DFT results

Compound; Space group; System; Method; Remark; Substitution energy [eV]
β-WSi₂; -; substitutional Sc on the W site, 1 in 9; DFT-r2SCAN; -; -0.33
Pd₂NiTe₄; C2/m; substitutional Fe on the Pd site, 1 in 8; MACE-MPA-0 (machine-learned potential); -; 0.87
Ta2Te3; -; Cl substituting for Te (site 2 of 3) in a sheet, 1 in 18; r2SCAN+SOC; doubtful: it includes the strain energy of another functional's geometry; -1.14
A15 Ti₃Au; -; substitutional Pd on the Ti site, 1 in 24; DFT-HSE06; -; -0.59
Ti₂NbMo₃; C2; substitutional Cr on the Mo site (next to 6 Mo, 4 Nb and 4 Ti), 1 in 12; DFT-HSE06; -; 1.52
BaAu₄Bi; F4̄3m; substitutional Ag on the Au site, 1 in 16; DFT-PBEsol; -; 0.12
GaSb; -; substitutional Rh on the Ga site, 1 in 16; DFT-r2SCAN; -; 1.31
Sr₂MgAu₄Ge₃; C222; substitutional Sn on the Ge site (4-fold site), 1 in 9; DFT (LDA); doubtful: it includes the strain energy of another functional's geometry; -0.28
MgNi3; C2/m; Cd substituting for Mg (20-fold site), 1 in 9; DFT-PBEsol; -; 0.77
6R-TaSe₂; -; substitutional Ba on the Ta site (site 2 of 2), 1 in 8; vdW-DF3-opt2; doubtful: it includes the strain energy of another functional's geometry; 2.59
Na2CdBr4; Cmmm; Rb substituting for Na, 1 in 8; DFT (LDA); -; 0.02
GaAlTe2; P-6m2; Si substituting for Ga, 1 in 8; DFT (LDA); doubtful: it includes the strain energy of another functional's geometry; 1.52